Au2PdSn4 (R-3m) by DFT (r2SCAN) => volume 23 Å³/atom